Task: estimate the r2SCAN result for MgRh2Ge (#123).
Answer: ħω_p (intraband, unscreened) 3.56 eV, lowest of the three principal unscreened plasma energies 3.11 eV, lowest volume plasmon energy Ep 19.32 eV, absorptance averaged over the solar spectrum in the opaque limit 46 %, fraction of daylight transmitted by a 10-nm-thick film 24 % and width of the hyperbolic region 0.00 eV

Task: estimate the r2SCAN result for HT-TbTiGe.
Answer: ħω_p (intraband, unscreened) 2.63 eV, lowest of the three principal unscreened plasma energies 1.90 eV, lowest volume plasmon energy Ep 15.56 eV, absorptance averaged over the solar spectrum in the opaque limit 53 %, fraction of daylight transmitted by a 10-nm-thick film 26 % and width of the hyperbolic region 0.00 eV

Task: estimate the r2SCAN result for LaIrSiP (P4/nmm).
Answer: ħω_p (intraband, unscreened) 3.33 eV, lowest volume plasmon energy Ep 16.38 eV, absorptance averaged over the solar spectrum in the opaque limit 61 %, fraction of daylight transmitted by a 10-nm-thick film 33 %, width of the hyperbolic region 0.00 eV and absorptive part ε2 of the interband dielectric function averaged from 800 to 2500 nm 5.3

Task: estimate the r2SCAN result for TbWC2 (Pnma).
Answer: ħω_p (intraband, unscreened) 3.20 eV, lowest of the three principal unscreened plasma energies 2.46 eV, lowest volume plasmon energy Ep 17.05 eV, absorptance averaged over the solar spectrum in the opaque limit 50 %, fraction of daylight transmitted by a 10-nm-thick film 27 % and width of the hyperbolic region 0.00 eV

Task: estimate the r2SCAN result for Ni8Ge2Si (#12).
Answer: ħω_p (intraband, unscreened) 4.25 eV, lowest of the three principal unscreened plasma energies 3.83 eV, lowest volume plasmon energy Ep 18.70 eV, localised surface plasmon Q factor (−ε1/ε2) for 633 nm light 0.38, absorptance averaged over the solar spectrum in the opaque limit 39 % and fraction of daylight transmitted by a 10-nm-thick film 31 %

Q: What does r2SCAN give for MgNiZn11 (#12)?
A: The ħω_p (intraband, unscreened) is 6.08 eV, the lowest of the three principal unscreened plasma energies is 5.60 eV, the lowest volume plasmon energy Ep is 12.26 eV, the localised surface plasmon Q factor (−ε1/ε2) for 633 nm light is 0.65, the absorptance averaged over the solar spectrum in the opaque limit is 24 % and the fraction of daylight transmitted by a 10-nm-thick film is 15 %.

Q: What does r2SCAN give for Sc3P2Te (#194)?
A: The ħω_p (intraband, unscreened) is 3.02 eV, the lowest of the three principal unscreened plasma energies is 0.46 eV, the lowest volume plasmon energy Ep is 17.44 eV, the interband transition threshold is 0.70 eV, the absorptance averaged over the solar spectrum in the opaque limit is 59 % and the fraction of daylight transmitted by a 10-nm-thick film is 44 %.

Q: What does r2SCAN give for Zr2NbZn (#123)?
A: The ħω_p (intraband, unscreened) is 5.13 eV, the lowest of the three principal unscreened plasma energies is 4.08 eV, the lowest volume plasmon energy Ep is 16.85 eV, the absorptance averaged over the solar spectrum in the opaque limit is 38 %, the fraction of daylight transmitted by a 10-nm-thick film is 23 % and the width of the hyperbolic region is 0.00 eV.

Q: What does r2SCAN give for BaSrPt8B2 (#191)?
A: The ħω_p (intraband, unscreened) is 3.78 eV, the lowest of the three principal unscreened plasma energies is 3.17 eV, the lowest volume plasmon energy Ep is 21.71 eV, the absorptance averaged over the solar spectrum in the opaque limit is 43 %, the fraction of daylight transmitted by a 10-nm-thick film is 25 % and the width of the hyperbolic region is 0.00 eV.

Q: What does r²SCAN+rVV10 give for CaAu2BiSb (P21/m)?
A: The ħω_p (intraband, unscreened) is 2.96 eV, the lowest of the three principal unscreened plasma energies is 1.57 eV, the lowest volume plasmon energy Ep is 11.92 eV, the absorptance averaged over the solar spectrum in the opaque limit is 44 %, the fraction of daylight transmitted by a 10-nm-thick film is 20 % and the width of the hyperbolic region is 0.04 eV.

Q: What does r2SCAN give for La2Sn3 (P4/mbm)?
A: The ħω_p (intraband, unscreened) is 2.91 eV, the lowest of the three principal unscreened plasma energies is 2.66 eV, the lowest volume plasmon energy Ep is 12.39 eV, the localised surface plasmon Q factor (−ε1/ε2) for 633 nm light is 0.03, the absorptance averaged over the solar spectrum in the opaque limit is 43 % and the fraction of daylight transmitted by a 10-nm-thick film is 24 %.

Task: estimate the r2SCAN result for HfZrZn2Ga2 (#164).
Answer: ħω_p (intraband, unscreened) 4.10 eV, lowest of the three principal unscreened plasma energies 3.16 eV, lowest volume plasmon energy Ep 16.15 eV, absorptance averaged over the solar spectrum in the opaque limit 48 %, fraction of daylight transmitted by a 10-nm-thick film 26 % and width of the hyperbolic region 0.00 eV